{"compound": "*SiF3N(CH3)2 decomposition to *N(CH3)2 + *SiF3 over the Si-terminated (021) facet of ZrSi2 (lattice constants c < a < b)", "method": "RPBE//rev-vdW-DF2", "remark": "not checked against measurements", "reaction energy at infinite separation of the adsorbed species [eV]": -0.67}
{"compound": "Si(111), with one Cl on each top Si atom", "system": "etch step (*Si)3SiCl + Br2(g) → (*Si)2SiBrCl + *SiBr (Br2 breaking the Si-Si back bond), 1.15 nm² cell", "method": "rev-vdW-DF2//r2SCAN+rVV10", "remark": "not checked against measurements; a ligand bridges two atoms, which the equation doesn't show; other bonds change too", "energy change from the separated reactants to the product [eV]": 2.68}